First-principles data

## film of tungsten mononitride (0001) on CuPN$_{2}$(110)
r2SCAN+rVV10 results
shortest distance across: 1.98 Å
interface dipole: 0.45 eV

## film of CoPt(100) on holmium oxide (110)
r2SCAN+rVV10 results
shortest distance across: 1.89 Å
interface dipole: 2.26 eV

## film of tantalum diboride (10$\bar{1}$2) on Y$_{3}$TaO$_{7}$(110)
r2SCAN+rVV10 results
shortest distance across: 1.48 Å
interface dipole: 0.78 eV

## Pnma HfSi(210) on Pnna GeAsSe(001)
r2SCAN+rVV10 results
shortest distance across: 2.50 Å
interface dipole: -0.84 eV

## P6/mmm YCu5(0001) on R-3m GeSb2Te4(0001)
r2SCAN+rVV10 results
shortest distance across: 2.55 Å
interface dipole: 0.21 eV

## film of nickel arsenide (10$\bar{1}$0) on zinc selenide (110)
r2SCAN+rVV10 results
shortest distance across: 2.54 Å
interface dipole: -0.01 eV

## film of AlGaN$_{2}$(010) [wurtzite (10-10)] on CaPtO$_{3}$(001)
r2SCAN+rVV10 results
shortest distance across: 1.89 Å

## film of platinum monogermanide (101) on Ca$_{3}$PN(110)
r2SCAN+rVV10 results
shortest distance across: 1.82 Å
interface dipole: 2.96 eV